Task: estimate the PBEsol result for the (110) facet of B2 AgSc (Pm3̄m) (slab thickness = 14.4 Å).
Answer: mean distance to the nearest neighbour 2.853 Å, distance between the film's outermost nuclei 12.02 Å and shortest distance between two atoms 2.810 Å